First-principles data

Pt₄TeSe₃ (space group R3m, No. 160), spin-orbit: if heavy by the Boltzmann equation for a metal (r²SCAN, scaled by Ziman's formula, with PBEsol's spin-orbit correction) → phonon-limited resistivity at 77 K from the Ziman formula (r2SCAN, including any spin-orbit correction) 4.23 uOhm cm
Ru₄TiHf₃ (space group Im3̄m, No. 229), spin-orbit: if heavy by the Boltzmann equation for a metal (r²SCAN, scaled by Ziman's formula, with PBEsol's spin-orbit correction) → phonon-limited resistivity at 77 K from the Ziman formula (r2SCAN, including any spin-orbit correction) 0.80 uOhm cm